Computed values

Compound & Method & Remark & Reaction energy (each species adsorbed separately) [eV] \\
\hline
decomposition of surface-bound SiHF to surface-bound SiF and hydrogen adatom on Mo(110) & r2SCAN+rVV10//rev-vdW-DF2 & not checked against measurements & -0.48 \\
decomposition of surface-bound CH$_{2}$NH to surface-bound CHNH and hydrogen adatom on Ru(10-15) & r2SCAN+rVV10//rev-vdW-DF2 & not checked against measurements & -0.52 \\